[HSE06] Ba12H5F19 (space group P-42m): calculated bandgap energy = 4.36 eV
[derived from HSE06, and from the study of doping limits (r2SCAN, against HSE06's band edges)] PdMg2O4 (space group Cm): Fermi energy range ΔEF between the two doping limits = 0.61 eV
[r²SCAN] YN (space group F-43m): heat of formation = -1.67 eV/atom; vs experimental value: YN (Fm-3m): formation enthalpy -301 kJ/mol (298 K)
[r2SCAN+rVV10] Ir4Sr5As4Br2F4 (space group I4mm): calculated density = 7.79 g cm⁻³, energy relative to competing phases = 84 meV/atom, crystal binding energy relative to isolated atoms = 5.15 eV/atom, Fermi-level density of states = 0.20 per eV per atom
[r²SCAN] hexagonal Al2BaO4 (space group P63): calculated density = 4.07 g cm⁻³, energy relative to competing phases = -24 meV/atom, crystal binding energy relative to isolated atoms = 6.26 eV/atom
[r2SCAN+rVV10] SrN2 (space group I4/mmm): maximum local magnetic moment = 0.26 μ_B, saturation magnetization = 0.00 T, Fermi-level spin polarization magnitude = 0.00 %, FM stabilisation energy against the most favourable competing order = -60 meV per magnetic atom
[r²SCAN] Nb4Hf3Ba4O15 (space group P4/mmm), (001) facet, another termination: surface energy γ = 1.23 J/m²
[r2SCAN+rVV10] TiIn2O5 (space group Cmcm): calculated density = 5.60 g cm⁻³, energy relative to competing phases = 82 meV/atom, crystal binding energy relative to isolated atoms = 5.44 eV/atom; vs experimental value: TiIn2O5 (Pnma): density 6280 kg/m³